crystal & system & functional & lowest Co–H2O bond order (Wiberg) & highest WBI among the Co–H2O bonds \\
\hline
[Co(H$_{2}$O)$_{6}$]3+ (solvent: water) & singlet octahedral complex & ωB97M-V/SMD//B3LYP-D4 with no outer waters & 0.36 & 0.37 \\